Compound & Space group & Theory & Remark & E_f [eV per atom] \\
\hline
rhombohedral LaPdAu2 & R3m & optB88-vdW & - & -0.7 \\
tetragonal CaLa2Mg & P4/mmm & mBEEF & - & 0.0 \\
hexagonal IrSi2 & P-62m & SG4 & - & -0.4 \\
monoclinic Cu2ZnGeS3Te & Cm & PBEsol & - & -0.4 \\
tetragonal MgTaPt2 & P4/mmm & HSE06 & - & -0.9 \\
rhombohedral Zn3Ga5 & R-3m & HSE06 & doubtful: it includes the strain energy of another functional's geometry & 0.1 \\
SnZn4Se5 & Imm2 & PET-OMat-S (machine-learned potential) & - & -0.6 \\
trigonal ZrMoCN & P31m & PET-OMAD-S (machine-learned potential) & - & -0.6 \\
rhombohedral YHf2 & R-3m & rSCAN & - & 0.1 \\
orthorhombic Cu2ZnSiSe2Te2 & Fmm2 & PET-OMAD-S (machine-learned potential) & - & -0.2 \\
tetragonal Ba2ScAuO4 & P4/mmm & r2SCAN+D3(BJ)-ATM & - & -2.8 \\
trigonal YMn2O6 & P-31m & r²SCAN & - & -2.4 \\
cubic Cs3AgBr4 & Pm-3m & r²SCAN & - & -1.5 \\
K2ScF5 & P4/mmm & PET-MAD-S 1.6 (machine-learned potential) & - & -3.7 \\
triclinic Nb3MoW2Ru3Ni3 & P-1 & SevenNet-l3i5 (machine-learned potential) & doubtful: it relaxed to a cell whose proportions differ from the given one's by over 8% & -0.1 \\
tetragonal Zr2VRh & P4/mmm & HSE06 & - & -0.4 \\
monoclinic CdZn2Te3 & Cc & PBEsol+D3 & - & -0.2 \\
In2AlGaSe4 & I-42m & HSE06 & - & -0.7 \\
cubic Cd3Sn & Pm-3m & MS-B86bl & - & 0.0 \\
cubic YHfPdCu & F-43m & MS1 & - & -0.4 \\
trigonal hafnium molybdate (HfMo2O8) & P-3m1 & rVV10 & doubtful: it relaxed to a cell whose proportions differ from the given one's by over 8% & -2.5 \\
trigonal Al4As3Sb & P3m1 & PET-OMat-S (machine-learned potential) & - & -0.4 \\
monoclinic In3Ga3Sb2P4 & Cm & PBEsol & - & -0.2 \\
stannite Ag2CoSnS4 & - & AM05 & not the ground state; doubtful: it includes the strain energy of another functional's geometry & -0.1 \\